compound	symmetry	functional	formation energy per atom [eV/atom]
NaAg2BiBr6	R3	LDA	-1.03
Mg2ZrPt3	P4/mmm, #123	PBEsol	-0.87
B2CS	I-42d	PET-OMAD-S (machine-learned potential)	-0.26
NaCu3O2	P-3m1	AM05	-0.47
HfZrSnS6	Cm, #8	r²SCAN+D3(BJ)	-1.42
HfSe2BrCl	P1, #1	rVV10	-1.28
CsLiTe	P-6m2	RPA@r²SCAN	-1.24
Li5AgIn2Al4Se12	I-4, #82	MACE-MPA-0 (machine-learned potential)	-0.95